DFT results

r2SCAN with spin–orbit coupling gives Rb2Ce2CdSe6 (C2/m) a valence spin splitting of 0.00 meV, a valence spin splitting coefficient α of 0.00 eV Å, a conduction spin splitting of 0.00 meV and a conduction spin splitting coefficient α of 0.00 eV Å.